SnHfO4 [Cmmm] by HSEsol -> computed band gap 3.96 eV
In5P2As3 [Imm2] by DFT (PBE) (remark: doubtful) -> shear modulus (Hill average) 27.35 GPa, Young's modulus (Hill average) 69.91 GPa, Poisson's ratio (Hill average) 0.278, Vickers hardness (empirical estimate) 4.130 GPa, longitudinal speed of sound in a polycrystal 4.196 km/s, transverse speed of sound in a polycrystal 2.327 km/s
Sr<sub>2</sub>ZrNbO<sub>6</sub> [No. 123], pressure: 6 GPa by DFT (PBE) -> volume 13.5 Å³/atom
rock salt AlN, uniaxial [111] strain of +1% by DFT (PBEsol) -> lattice constant a 4.066 Å, density 4.049 g/cm³, mean distance to the nearest neighbour 2.033 Å, shortest distance from N to its first shell of neighbours 2.033 Å, longest distance from N to its first shell of neighbours 2.033 Å, mean transverse strain -0.075 % [expt.: unstrained AlN (phase not stated): density 3.26 g/cm³ (298 K, hexagonal); unstrained AlN (rocksalt, Fm-3m): a = 4.04 Å]